Compound & Symmetry & Case & Functional & Result \\
\hline
Sn5P12S5 & P21 & - & r2SCAN+rVV10 & shear modulus 16 GPa; E 41 GPa \\
MnSc2GeO6 & R3 & temperature: 300 & Boltzmann equation in r2SCAN+U & r2SCAN+U BTE mode-averaged phonon linewidth normalized by frequency at room temperature 1.91 %; coherence fraction κC/κL at room temperature (r2SCAN+U, BTE) 4.88 % \\
CuBeSi & No. 216 & - & DFT (r2SCAN) & magnetic moment 0.0 Bohr magnetons per atom \\
Si11As4 & No. 216 & - & DFT (r2SCAN) & shear modulus 57 GPa; E 137 GPa \\